crystal  method  remark  log10 of the fraction of collisions leading to reaction at 100 °C (high-pressure limit)  log10 of the fraction of collisions leading to reaction at 200 °C (high-pressure limit)  log10 of the fraction of collisions leading to reaction at 300 °C (high-pressure limit)  log10 of the fraction of collisions leading to reaction at 400 °C (high-pressure limit)
the gas-phase oxidative addition Pt(PF3)3 + H2 → PtH2(PF3)3  transition-state theory with Eckart tunneling on ωB97M-V//ωB97X-D3(BJ)  this method missed its lab check on rates; part of the path wasn't followed, so the barrier may be higher; may be far slower at low pressure  -5.4  -4.8  -4.4  -4.1